Computed values

With HSE06 hybrid DFT, we obtain for Co2Ag2CuRu (C2/m) a magnetization M of 1.0 Bohr magnetons per atom.
Calculations on CoFe6 (R-3m) (at 3 GPa) with rVV10 yield a magnetization M of 2.2 Bohr magnetons per atom.
With DFT (PBEsol), we obtain for NiPd2CoFe4 (I4/mmm) (-1.2% biaxial strain in the (001) plane) a magnetization M of 1.7 Bohr magnetons per atom.
Calculations on Ta3Hf2Cr3C8 (P2/m) (+4.5% uniaxial strain along [001]) with DFT (PBEsol) (remark: doubtful) yield a magnetization M of 0.3 Bohr magnetons per atom.
Calculations on Ir3MnO8 (R-3m) (+2% uniaxial strain along [11-20], other dimensions held) with rev-vdW-DF2+SOC yield a magnetization M of 0.2 Bohr magnetons per atom.
Calculations on CdPdMnTi (Pmmm) (+1.5% biaxial strain in the (010) plane) with DFT (PBEsol) (remark: doubtful) yield a magnetization M of 0.3 Bohr magnetons per atom.
Calculations on ZnRu2CrN (P4/mmm) with PBEsol+SOC yield a magnetization M of 0.4 Bohr magnetons per atom.
With r2SCAN meta-GGA, we obtain for MnGeS3 (Cmcm) a magnetization M of 0.7 Bohr magnetons per atom.